Calculated properties

At the MACE-MPA-0 (machine-learned potential) level, intermetallic Sc$_{6}$Ru$_{5}$Co (space group Immm, no. 71) (remark: without LO-TO splitting) shows a highest zone-center phonon of 244 cm-1.

At the PET-MAD-S 1.6 (machine-learned potential) level, BZrN$_{2}$Cl (space group I-4m2, no. 119) (remark: without LO-TO splitting) shows a highest zone-center phonon of 1696 cm-1.